DFT results

| Formula | Symmetry | System | Theory | Remark | Result |
|---|---|---|---|---|---|
| Ir2MgAl | No. 123 | - | WC | - | electronic density of states near the Fermi level (within about 0.4 eV) 0.401 states/eV per atom |
| Ta2Ge (100) | No. 62 | 10.2 Å thick | DFT-r2SCAN | - | surface formation energy 3.11 J/m^2 |
| Cd3Hg2ZnTe6 | P1 | neutral Zn-on-Cd antisite (site 2 of 3), 36-atom cell | DFT-PBEsol | - | average displacement of first-nearest-neighbor atoms away from the defect site -0.147 Å; maximum displacement of a host atom from its unrelaxed position 0.160 Å |
| ordered Cs0.5K1.5ScInO4 | No. 12 | - | SevenNet-l3i5 (machine-learned potential) | - | enthalpy of formation -2.09 eV/atom |
| IrPt2 | P-3m1 | - | PET-OMAD-S (machine-learned potential) | - | volume 14.7 Å³ per atom |
| Sc5Ga3 | C2/m | Lu substituting for Sc (site 3 of 4), 1 in 20 | DFT-r2SCAN | - | electronic density of states near the Fermi level (within about 0.4 eV) 0.791 states/eV per atom |
| RhNi | I41/amd | - | DFT-r2SCAN | doubtful: a missing or small moment may come from starting with too little spin, or none | electronic density of states near the Fermi level (within about 0.2 eV) 1.522 states/eV per atom |
| t-ZrO2 | - | point defect Gd_{Zr}, 1 of 8 replaced | DFT-r2SCAN | doubtful: it includes the strain energy of another functional's geometry | substitution energy 2.86 eV |